Simulation summary

- NaSbF6 (P312): r2SCAN, of the electrons alone, at long wavelengths refractive index 1.377, birefringence 0.003
- lithium hafnium fluoride (LiHfF₅) (C2/c, monoclinic): DFT (r2SCAN) calculated band gap 7.70 eV
- Ca₂Mg₂WSb₂O₁₂ (C2/m, monoclinic): DFT (r2SCAN) calculated band gap 3.36 eV
- zirconium tin oxide (ZrSnO₄) (Pnc2, orthorhombic): DFT (r2SCAN) hydrostatic piezoelectric coefficient 2.4 pC/N, least principal strain coefficient in a field along the polar axis -2.3 pC/N, largest piezoelectric shear coefficient 25.9 pC/N, largest coupling of a shear thickness vibration 13.4 %
- niobium molybdenum silicide (Nb₂MoSi₂) (P4/mbm, tetragonal): DFT (r2SCAN) net magnetic moment 0.00 μB/atom
- Hf3TaN5 (Cm), wavelength: 633, thickness: 10: r2SCAN, from the optical spectrum plasma energy of the free electrons 4.77 eV
- tungsten rhenium boride (W₂ReB₁₂) (Cmcm, orthorhombic): DFT (r2SCAN) net magnetic moment 0.00 μB/atom
- Ce₂N₂Te (I4/mmm, tetragonal): hybrid DFT (HSE06) calculated band gap 1.46 eV
- K3CuW2O8 (P-1): DFT (r2SCAN) net magnetic moment 0.00 μB/atom
- YIrAl (Pnma): DFT (r2SCAN) volume 19.1 Å³/atom
- radium cerium oxide (RaCeO₃) (Pm3̄m, cubic): DFT (r2SCAN) formation energy -3.36 eV/atom
- RbCl3 (R-3m): a fit to the RPA's screening (on r2SCAN's bands) inverse range of the screening 1.25 Å⁻¹
- ScNbNi6 (Pmm2): DFT (r2SCAN) width of the hyperbolic range of photon energy 0.00 eV, chroma C* 2, lightness L* 81, redness a* -1, yellowness b* 2, least plasma energy over polarisations 2.99 eV
- thorium silver phosphide (ThAg₂P₂) (P3̄m1, trigonal): DFT (r2SCAN) formation energy -0.77 eV/atom
- Li₆AuZn intermetallic (Pm3̄, cubic): DFT (r2SCAN) net magnetic moment 0.00 μB/atom
- rubidium iron selenide (RbFeSe₂) (C2/c, monoclinic): r2SCANh band gap by r2SCANh 1.96 eV, excess of the least direct gap over the band gap by r2SCANh 0.19 eV
- PtThO (P4/nmm): hybrid DFT (HSE06) calculated least direct gap 1.11 eV, density 13.58 g/cm³, energy above competing phases 228 meV/atom
- LiTaO3 (R-3c): hybrid DFT (HSE06) net magnetic moment 0.00 μB/atom
- ScZrZn₂ intermetallic (Fm3̄m, cubic): DFT (r2SCAN) density 6.03 g/cm³, energy above competing phases 28 meV/atom, cohesive energy 3.50 eV/atom, states at Fermi level 0.76 per eV per atom
- lutetium platinum telluride (Lu₅PtTe₄) (I4/m, tetragonal): r2SCAN+rVV10 formation energy -1.35 eV/atom
- RbKWO4 (C2/m): DFT (r2SCAN) net magnetic moment 0.00 μB/atom
- potassium lutetium hafnium oxide (K₂Lu₂HfO₆) (C2/m, monoclinic), gap: HSE06, wavelength: 589, thickness: 500: r2SCAN+rVV10 calculated Kane energy of the transition across the least direct gap 2.87 eV
- NdBi₂O₄I (P4/mmm, tetragonal): DFT (r2SCAN) (remark: 4f moments left out) net magnetic moment 0.00 μB/atom
- ilmenite-type sodium niobium oxide: r2SCAN, of the electrons alone, at long wavelengths refractive index 1.935, birefringence 0.385
- yttrium osmium boride (Y₃Os₈B₆) (Fmmm, orthorhombic): DFT (r2SCAN) formation energy -0.42 eV/atom
- Sr3TiBi5 (P63/mcm): r2SCAN+rVV10 density 8.06 g/cm³, energy above competing phases 65 meV/atom, cohesive energy 3.32 eV/atom, states at Fermi level 0.43 per eV per atom
- Sr4Al4Si4H3 (P3m1): DFT (PBEsol) calculated band gap 0.00 eV
- ErCd₂Ga₂ intermetallic (I4/mmm, tetragonal): DFT (r2SCAN) density 8.54 g/cm³, energy above competing phases 75 meV/atom, states at Fermi level 0.21 per eV per atom
- Na3PbSb3Te7 (R3): r2SCAN+rVV10 formation energy -0.52 eV/atom
- Mn₂SeS (P4/nmm, tetragonal): DFT (r2SCAN) formation energy -0.98 eV/atom
- sodium silver tin telluride (NaAgSn₂Te₃) (R3m, rhombohedral): DFT (PBE) formation energy -0.35 eV/atom
- Zr₂ReTc₃ intermetallic (Cmcm, orthorhombic): DFT (r2SCAN) formation energy -0.37 eV/atom